First-principles data

When a Si atom (bonded to 4 O at 1.57 to 1.74 Å; 2.4 Å from the defect's centre; 2.1 Å into the amorphous SiO2 from the interface) at interstitial H (charge +1; 3.0 Å into the amorphous SiO2 from the interface) in a stack of SiO2/Si(110) interface is calculated with HSE06 (remark: one small model of the interface), the q_IAO(Si) in the ground state is 1.83 e.